| Crystal | Symmetry | Case | Functional | Remark | Result |
|---|---|---|---|---|---|
| GeSiO$_4$(010) surface | Pc | 21.4 Å thick | PBE | - | mean distance to the nearest neighbour 1.661 Å; distance between the film's outermost nuclei 20.92 Å; shortest distance between two atoms 1.624 Å |
| WGeSi(110) surface | I4mm | 11.5 Å thick | PBEsol | - | mean distance to the nearest neighbour 2.551 Å; distance between the film's outermost nuclei 9.573 Å; shortest distance between two atoms 2.483 Å |
| Na$_2$Pt(10$\bar{1}$0) surface | P6$_3$/mmc | 4.2 Å thick | PBEsol | - | mean distance to the nearest neighbour 2.718 Å; distance between the film's outermost nuclei 4.721 Å; shortest distance between two atoms 2.641 Å |
| CuAl$_2$SiN$_4$(11$\bar{2}$0) surface | P$\bar{6}$m2 | 4.7 Å thick | PBEsol | - | mean distance to the nearest neighbour 1.823 Å; distance between the film's outermost nuclei 4.005 Å; shortest distance between two atoms 1.668 Å |
| WRuN(100) surface | P4/nmm | 7.0 Å thick | r2SCAN | - | mean distance to the nearest neighbour 2.179 Å; distance between the film's outermost nuclei 5.665 Å; shortest distance between two atoms 1.994 Å |
| TiNbGe$_4$(110) surface | F222 | 4.4 Å thick | PBE | - | mean distance to the nearest neighbour 2.547 Å; distance between the film's outermost nuclei 3.886 Å; shortest distance between two atoms 2.531 Å |
| TiTaRuCo | P4mm | (110) surface, 6.5 Å film | PBE | - | mean distance to the nearest neighbour 2.584 Å; distance between the film's outermost nuclei 4.431 Å; shortest distance between two atoms 2.449 Å |
| rock salt tin antimonide(110) surface | - | 8.6 Å thick | PBEsol | - | mean distance to the nearest neighbour 2.920 Å; distance between the film's outermost nuclei 7.416 Å; shortest distance between two atoms 2.903 Å |
| YBr (yttrium monobromide) | P$\bar{3}$m1 | isolated sheet, N = 2 layers | r2SCAN+D3(BJ) | - | mean distance to the nearest neighbour 2.910 Å; height between the outermost atoms 16.76 Å; mean spacing of the layers 10.00 Å |
| Fe2Ni3 | C2/m | (100) surface, 10.6 Å film | LDA | - | mean distance to the nearest neighbour 2.380 Å; distance between the film's outermost nuclei 9.607 Å; shortest distance between two atoms 2.354 Å |
| rock-salt InN | Fm-3m | (001) surface, 4.6 Å film | PBEsol | - | mean distance to the nearest neighbour 2.294 Å; distance between the film's outermost nuclei 2.320 Å; shortest distance between two atoms 2.294 Å |
| FeTeSe | Pmn21 | (100) surface, 9.4 Å film | PBE | doubtful | mean distance to the nearest neighbour 2.361 Å; distance between the film's outermost nuclei 7.754 Å; shortest distance between two atoms 2.248 Å |
| MnZnPd$_2$(110) surface | Pmmm | 6.7 Å thick | PBE | - | mean distance to the nearest neighbour 2.635 Å; distance between the film's outermost nuclei 4.624 Å; shortest distance between two atoms 2.583 Å |
| ZrO$_2$ (zirconium oxide) | - | (100)-oriented slab, ca. 9 Å thick, outermost zirconium exchanged for hafnium | PBE | doubtful | mean distance to the nearest neighbour 2.063 Å; distance from a replaced site to the nearest atom of the rest of the film 2.028 Å |
| In3P2Sb | Imm2 | (010) surface, 13.1 Å film | PBE | - | mean distance to the nearest neighbour 2.618 Å; distance between the film's outermost nuclei 11.41 Å; shortest distance between two atoms 2.570 Å |
| Ti (titanium) | - | (001)-oriented slab, ca. 12 Å thick, outermost titanium exchanged for antimony | PBE | - | mean distance to the nearest neighbour 2.902 Å; height between the outermost atoms 10.71 Å; distance from a replaced site to the nearest atom of the rest of the film 3.060 Å |
| Sc2Se2Te | R-3m | sheet, 1 layer | rVV10 | - | mean distance to the nearest neighbour 2.725 Å; height between the outermost atoms 6.551 Å; lattice constant a 4.013 Å |
| TiWO$_5$(100) surface | Pmn2$_1$ | 3.8 Å thick | PBE | - | mean distance to the nearest neighbour 1.779 Å; distance between the film's outermost nuclei 3.144 Å; shortest distance between two atoms 1.716 Å |
| CrB-type nickel monoboride(001) surface | - | 6.0 Å thick | PBE | - | mean distance to the nearest neighbour 1.929 Å; distance between the film's outermost nuclei 4.342 Å; shortest distance between two atoms 1.780 Å |
| scheelite SrWO4 | I41/a | (001) surface, 5.9 Å film | PBEsol | - | mean distance to the nearest neighbour 1.898 Å; distance between the film's outermost nuclei 4.698 Å; shortest distance between two atoms 1.759 Å |
| Hf3ZrTi2N6 | C2/m | (100) surface, 4.7 Å film | r2SCAN | - | mean distance to the nearest neighbour 2.140 Å; distance between the film's outermost nuclei 3.147 Å; shortest distance between two atoms 2.057 Å |
| YTaO4 | P21/c | (001) surface, 7.5 Å film | PBE | - | mean distance to the nearest neighbour 1.964 Å; distance between the film's outermost nuclei 6.763 Å; shortest distance between two atoms 1.849 Å |
| Cu (copper) | - | (001)-oriented slab, ca. 11 Å thick, outermost copper exchanged for platinum | PBE | - | mean distance to the nearest neighbour 2.573 Å; height between the outermost atoms 9.394 Å; distance from a replaced site to the nearest atom of the rest of the film 2.685 Å |
| TiN (titanium mononitride) | - | (11$\bar{2}$0)-oriented slab, ca. 7 Å thick, outermost titanium exchanged for molybdenum | PBEsol | - | mean distance to the nearest neighbour 2.039 Å; height between the outermost atoms 5.482 Å; distance from a replaced site to the nearest atom of the rest of the film 1.960 Å |